Calculated properties

| Crystal | Case | Theory | Remark | Segregation energy from a substitutional site in bulk Rh (negative if bound) (most stable site) [eV] |
|---|---|---|---|---|
| Ni at the Σ5 (210)[001] symmetric tilt grain boundary in fcc Rh | one solute atom per 0.81 nm² | r2SCAN | this method missed its lab check | -0.19 |